Crystal; Space group; Case; Theory; Result
Mg4AgAl; I422; -; DFT (r2SCAN); states at the Fermi level 0.38 per eV per atom
Mg17CuAl11; Cm; -; DFT (r2SCAN); "mean Bader basin volume (Mg) 8.2 Å³; mean Bader basin volume (Cu) 34.3 Å³; mean Bader basin volume (Al) 35.4 Å³"
Ni3Cu3Al2; Pmmm; -; DFT (r2SCAN); resistivity times mean free path along worst axis 19.9 ×10⁻¹⁶ Ω m²
Ca6CuAg5; Cmmm; -; DFT (r2SCAN); resistivity times mean free path along worst axis 10.1 ×10⁻¹⁶ Ω m²
Ag4Au4In; I4/mmm; -; DFT (r2SCAN); "mean Bader basin volume (Ag) 16.4 Å³; mean Bader basin volume (Au) 19.7 Å³; mean Bader basin volume (In) 16.0 Å³"
SrZnIn4; Cmcm; -; DFT (r2SCAN); "field gradient Vzz (Sr) -1.20 ×10²¹ V/m²; field gradient's asymmetry (Sr) 0.67; quadrupole coupling size (Sr) 8.85 MHz; highest NQR line (Sr) 1.42 MHz; field gradient Vzz (Zn) 0.16 ×10²¹ V/m²; field gradient's asymmetry (Zn) 0.29"
Zr3Rh2Au3; P-62m; -; DFT (r2SCAN); "interband ε2 (0.5 eV) 66; interband ε2 (0.75 eV) 46; interband ε2 (1 eV) 43; interband ε2 (1.25 eV) 40; interband ε2 (1.5 eV) 23; interband ε2 (2 eV) 16"
BaZn3In2O7; P6_3mc; -; DFT (r2SCAN); "energy above hull 28 meV/atom; cohesive energy 4.29 eV/atom; density 6.20 g/cm³"
RbLaO2; P63/mmc; -; hybrid DFT (HSE06); calculated band gap 4.96 eV
Ca2RhSnGe; C2/m; -; DFT (r2SCAN); "unscreened plasma energy of free electrons 2.93 eV; least unscreened plasma energy over polarisations 1.77 eV; lowest plasmon 13.53 eV; sunlight absorbed by an opaque piece 51 %; daylight through a 10 nm film 31 %; width of hyperbolic range 0.01 eV"
KCaPSe4; P2_1/m; -; r²SCAN+rVV10; "mean Bader charge (K) 0.84 e; mean Bader charge (Ca) 1.52 e; mean Bader charge (P) 0.55 e; mean Bader charge (Se) -0.73 e"
BaPtO3; P63cm; -; DFT (r2SCAN); "electron density of states mass 6.9 m_e; effective density of conduction states at 300 K 4.6e+20 per cm³; distance to the next conduction band 0.00 eV; hole mass 3.1 m_e; hole density of states mass 7.0 m_e; effective density of valence states at 300 K 4.7e+20 per cm³"
Tl2SnAs2O6; P-3m1; tin-119 Mössbauer spectra; r²SCAN+rVV10; "isomer shift against CaSnO3 or SnO2 (Sn) 0.14 mm/s; quadrupole splitting (Sn) -0.13 mm/s; field gradient Vzz (Sn) 1.52 ×10²¹ V/m²; field gradient's asymmetry (Sn) 0.00"
SrVF6; P-1; -; r²SCAN+U; "mean Bader charge (Sr) 1.79 e; mean Bader charge (V) 2.44 e; mean Bader charge (F) -0.70 e"
Mg2FeGa3; Cmcm; -; DFT (r2SCAN); "mean Bader charge (Mg) 1.57 e; mean Bader charge (Fe) -0.45 e; mean Bader charge (Ga) -0.90 e"
CuScW2O8; C2/c; -; DFT (r2SCAN); formation energy -2.43 eV per atom
BaCaIrGa; R3m; -; r²SCAN+rVV10; "electrons per atom (filled shells, Ga 4p) 2.5; band centre from the Fermi level (filled shells, Ga 4p) -2.94 eV"
Mn2VSn; Fm-3m; -; DFT (r2SCAN); "states at the Fermi level per eV per atom of its element (Mn 3d) 0.092; states at the Fermi level per eV per atom of its element (V 3d) 0.32; states at the Fermi level per eV per atom of its element (Sn 5s) 0.009; states at the Fermi level per eV per atom of its element (Sn 5p) 0.098"
Rb2MoBr5Cl; Fmm2; -; r²SCAN+U+rVV10; "mean Bader basin volume (Rb) 28.2 Å³; mean Bader basin volume (Mo) 13.4 Å³; mean Bader basin volume (Br) 35.7 Å³; mean Bader basin volume (Cl) 31.4 Å³"
Ag2InGeSe4; Pmn2_1; -; r²SCAN+rVV10; volume 26.6 Å³ per atom
RbAuTe; P63/mmc; -; r²SCAN+rVV10; "interband ε2 (3 eV) 4.2; interband ε2 (5 eV) 4.8"
Li2CaPbF8; I-4; -; DFT (r2SCAN); "hole mass (in the ab plane) 22 m_e; hole mass (along c) 3.9 m_e"
C4H8F2O6Pb2S2; C2/c; -; r²SCAN+rVV10; hydrostatic bulk modulus 34.4 GPa
NaLi3Pa4O12; Im-3; -; DFT (r2SCAN); formation energy -3.31 eV per atom